Crystal	Case	Theory	Remark	In 3d core-level binding energy shift relative to the In average in the defect-free film [eV]
amorphous In-Ga-Zn oxide (In:Ga:Zn = 2:1:1)	In atom (neighbours O at 2.02, 2.10, 2.12, 2.14 and 2.17 Å; nearest metal Ga at 3.11 Å), defect-free, quenched sample 2	LAK ΔSCF on r2SCAN geometries	not checked against measurements; a learned potential made the glass	-0.23
a-InGaZnO₄ cooled at a rate of 3 × 10¹² K/s	In atom (neighbours O at 2.03, 2.17, 2.20, 2.28 and 2.42 Å; H at 1.80 Å; nearest metal Ga at 2.96 Å; 1.8 Å from the defect) at interstitial H (charge -1; as H on metal; nearest metals In at 1.8 Å, Zn at 1.9 Å, Zn at 2.1 Å, Zn at 2.3 Å and In at 3.2 Å)	HSE06 ΔSCF on r2SCAN geometries	not checked against measurements; a learned potential made the glass; usually not the lowest form at this charge; includes a lasting rearrangement of the glass; without the cell's charged background, about 0.2 eV higher per unit of positive charge	-0.37
amorphous form of In₂O₃	In atom (neighbours O at 2.05, 2.11, 2.16 and 2.28 Å; H at 1.88 Å; nearest metal In at 3.10 Å; 1.88 Å from the defect) at an O vacancy holding one H (charge +1; as H on metal; the missing O was bonded to 4 In; nearest metals In at 2.2 Å, In at 2.2 Å, In at 2.4 Å, In at 2.6 Å and In at 3.6 Å)	LAK ΔSCF on r2SCAN geometries	not checked against measurements; a learned potential made the glass; includes a lasting rearrangement of the glass; without the cell's charged background, about 0.2 eV higher per unit of positive charge	-0.02
amorphous 5:1:6 indium-gallium-zinc oxide	In atom (neighbours O at 2.12, 2.14, 2.16, 2.16 and 2.22 Å; nearest metal Zn at 3.05 Å; 2.89 Å from the defect) at interstitial H (charge +1; as a hydroxyl; nearest metals Zn at 2.6 Å, Ga at 2.7 Å, Zn at 2.8 Å, Zn at 2.8 Å and In at 2.9 Å)	HSE06 ΔSCF on r2SCAN geometries	not checked against measurements; a learned potential made the glass; without the cell's charged background, about 0.2 eV higher per unit of positive charge	1.00
amorphous 10:1:1 indium-gallium-zinc oxide	In atom (neighbours O at 2.11, 2.21, 2.22, 2.34 and 2.46 Å; H at 1.84 Å; nearest metal In at 3.36 Å; 1.84 Å from the defect) at an O vacancy holding two H (charge 0; as two H on metals; the missing O was bonded to 3 In; nearest metals In at 1.7 Å, In at 2.3 Å, In at 2.3 Å, In at 3.1 Å and In at 3.6 Å)	LAK ΔSCF on r2SCAN geometries	not checked against measurements; a learned potential made the glass	0.33
a-InZnO (In:Zn = 2:1)	In atom (neighbours O at 2.10, 2.13, 2.15, 2.17, 2.27 and 2.62 Å; nearest metal Zn at 2.76 Å), non-defective cell, melt-quench realization 1	r2SCAN ΔSCF	not checked against measurements; a learned potential made the glass	-0.06
a-InGaO (In:Ga = 1:1)	In atom (with a share of the trapped electrons; neighbours O at 2.12, 2.31, 2.34, 2.37 and 2.48 Å; nearest metal In at 2.98 Å; 1.89 Å from the defect) at an O vacancy (charge 0; the missing O was bonded to 3 In; nearest metals In at 1.7 Å, In at 1.9 Å, In at 2.6 Å, Ga at 3.4 Å and Ga at 3.5 Å)	r2SCAN ΔSCF	not checked against measurements; a learned potential made the glass	-0.13
amorphous 3:1:1 indium-gallium-zinc oxide	In atom (with a share of the trapped electrons; neighbours O at 2.10, 2.16, 2.16, 2.18 and 2.52 Å; nearest metal Ga at 3.19 Å; 2.14 Å from the defect) at an O vacancy (charge 0; the missing O was bonded to 3 In and 1 Ga; nearest metals In at 2.1 Å, In at 2.1 Å, Ga at 2.2 Å, In at 2.4 Å and In at 2.6 Å)	HSE06 ΔSCF on r2SCAN geometries	not checked against measurements; a learned potential made the glass; it may ionize in a larger cell	-0.51